Formula; Space group; Case; Functional; Remark; Result; expt.
Rh; Fm-3m; neutral Rh vacancy, 27-atom cell, from the pure elements; r²SCAN; -; formation energy 2.15 eV; Rh (Fm-3m): vacancy formation energy 1.71 eV
TaSn2S2Se4; P3m1; neutral selenium antisite on the sulfur site (Se_S) (next to 3 Sn), pure-element reservoirs, 36-atom supercell; LDA; doubtful: it includes the strain energy of another functional's geometry; formation energy 0.24 eV; -
WMo2Se6; -; neutral molybdenum antisite on the selenium site (Mo_Se) (next to 2 Mo and 1 W) in a sheet, 27-atom host supercell; AM05; doubtful; ionization potential 4.07 eV; -
Pd2Hf3Si4; C2/m; -; HSE; -; calculated band gap 0.00 eV; -
CoPtSi; F-43m; neutral silicon antisite on the platinum site (Si_Pt), pure-element reservoirs, 24-atom supercell; LAK; doubtful: it includes the strain energy of another functional's geometry; formation energy 1.72 eV; -
La8Al2Ge (001) surface; C2/m; d_slab = 13.4 Å; GGA-PBEsol; -; density of states within about 0.2 eV of the Fermi level 1.095 states/eV per atom; -
Ag2InAsSe4; Aem2; -; HSE; -; formation energy -0.29 eV per atom; -
MgSe2; C2/m; (100) surface, 9.2 Å film; LDA; doubtful: it includes the strain energy of another functional's geometry; surface energy 0.35 J/m²; -
PdGeSe4; -; neutral palladium vacancy defect (Vac_Pd) in a sheet, 36-atom host supercell; TASK; -; "calculated widest gap near the Fermi level 0.663 eV; calculated gap between filled and empty levels 0.000 eV"; -
ordered BaSe0.5Te0.5 (010) surface; Pmmn; d_slab = 10.2 Å; HSE; -; calculated band gap 2.45 eV; -
CaBi2O4 (110) surface; C2/m; d_slab = 13.3 Å; vdW-DF-C09; -; surface energy 0.93 J/m²; -
SnGe2Si5; P-42m; neutral Ge-on-Si antisite (next to 4 Si), 32-atom cell; revPBE0; -; "calculated widest gap near the Fermi level 1.392 eV; calculated gap between filled and empty levels 1.392 eV"; -
RbAsO2; Pbcm; neutral lithium interstitial (Li_i), 32-atom host supercell; TASK; -; "net spin moment of the cell 1.001 μB; largest spin moment on one atom 0.167 μB"; -
Si7GeSn6; Imm2; neutral tin antisite on the silicon site (Sn_Si) (site 5 of 7), pure-element reservoirs, 28-atom supercell; r²SCAN; -; formation energy 0.10 eV; -
YbLuO2Cl2; P2/m; -; r2SCAN-L; doubtful: it includes the strain energy of another functional's geometry; energy of mixing from YbOCl and LuOCl in the R-3m structure -0.216 meV/atom; -
kesterite Cu2ZnGeS4; I-4; lead-for-zinc substitution (Pb_Zn), on 1 of 5 sublattice sites; r²SCAN; -; substitution energy 1.96 eV; -
FeRhPd (100) surface; P4/nmm; d_slab = 4.0 Å; PBEsol+DMFT; -; "largest lasting moment of a d shell in the paramagnet 2.890 μB; largest instantaneous moment of a d shell 3.046 μB"; -
Nb8Ni; I4/mmm; -; HSE; -; volume 17.0 Å³ per atom; -
Pb3S2Se (010) surface; P21/m; d_slab = 12.0 Å; HSE; -; calculated band gap 1.83 eV; -
Ruddlesden-Popper Sr2TiO4; -; hydrogen-for-oxygen substitution (H_O) (next to 1 Ti), on 1 of 20 sublattice sites; r²SCAN; doubtful; "net spin moment of the cell 0.111 μB; largest spin moment on one atom 0.019 μB"; -
W4Mo5; I4/mmm; chromium-for-tungsten substitution (Cr_W), on 1 of 12 sublattice sites; v2-sregTM; -; density of states within about 0.4 eV of the Fermi level 0.599 states/eV per atom; -
D019 MoCo3; -; niobium-for-cobalt substitution (Nb_Co), on 1 of 18 sublattice sites; r²SCAN; -; "lattice constant a 5.112 Å; lattice constant c 4.148 Å; mean distance from the doped site to its 12 nearest neighbours 2.616 Å; change in volume per atom 3.342 %"; -
Fe2O3; R-3c; phosphorus-for-oxygen substitution (P_O), on 1 of 24 sublattice sites; SOGGA; -; "density of states within about 0.4 eV of the Fermi level 0.934 states/eV per atom; spin polarisation near the Fermi level -39.59 %; largest spin moment on one atom 3.546 μB"; -
MoCo2Al; P4/mmm; -; rev-vdW-DF2; -; "density of states within about 0.2 eV of the Fermi level 0.515 states/eV per atom; mean Fermi velocity 3.675 10⁵ m/s"; -